1. Al$_{2}$SbAs [P$\bar{4}$m2], B$_{\mathrm{As}}$ center, alloy with ordered site occupancies: r²SCAN+rVV10 with HSE06 band edges (remark: a further charge may be stable) highest stable charge 0.00 e, lowest stable charge -2 e
2. zinc-blende ZnS, Au$_{\mathrm{Zn}}$ center: DFT-HSE06 highest stable charge 1 e, lowest stable charge -1 e
3. HfZrO$_{4}$ [Cmmm], As$_{\mathrm{O}}$ center, Wyckoff site 4g with 1 Hf and 2 Zr neighbors at an average distance of 2.10 Å: DD-RSH-CAM (remark: the carriers may be the host's own; a charge may not be stable; this method missed its lab check) highest stable charge 7 e
4. rhombohedral MoS$_{2}$, Ag$_{\mathrm{Mo}}$ center: DD-RSH-CAM highest stable charge 0.00 e
5. rhombohedral BaTiO$_{3}$, Au$_{\mathrm{Ba}}$ center: DFT-HSE06 (remark: a charge may not be stable; the carriers may be the host's own; a further charge may be stable) highest stable charge 3 e
6. Mg$_{3}$CdTe$_{4}$ [P$\bar{4}$3m], Y$_{\mathrm{Cd}}$ center, alloy with ordered site occupancies: DFT-HSE06 (remark: a further charge may be stable; this method missed its lab check) highest stable charge 1 e, lowest stable charge 0.00 e
7. ZnTe [F$\bar{4}$3m], As$_{\mathrm{i}}$ center: DFT-HSE06 (remark: a lower state may be missing; a further charge may be stable; this method missed its lab check) highest stable charge 1 e, lowest stable charge -1 e
8. Ge$_{4}$Se$_{3}$S [P$\bar{1}$], Pd$_{\mathrm{i}}$ center, alloy with ordered site occupancies: DFT-HSE06 (remark: a lower state may be missing; a further charge may be stable; a charge may not be stable; this method missed its lab check) highest stable charge 2 e
9. MgZn$_{3}$Se$_{4}$ [P$\bar{4}$3m], Zr$_{\mathrm{Mg}}$ center, alloy with ordered site occupancies: DD-RSH-CAM highest stable charge 2 e, lowest stable charge 0.00 e
10. wurtzite BeO [P6$_{3}$mc], K$_{\mathrm{i}}$ center: DD-RSH-CAM (remark: a lower state may be missing; the carriers may be the host's own; a further charge may be stable; this method missed its lab check) highest stable charge 1 e
11. Al4Sb3As [P-43m], Ni on Al's site, an ordered alloy: r²SCAN+rVV10 with HSE06 band edges (remark: a further charge may be stable; a charge may not be stable; this method missed its lab check) highest stable charge 1 e
12. MgZn$_{7}$Se$_{8}$ [F$\bar{4}$3m], Rh$_{\mathrm{Mg}}$ center, alloy with ordered site occupancies: DD-RSH-CAM highest stable charge 1 e, lowest stable charge -1 e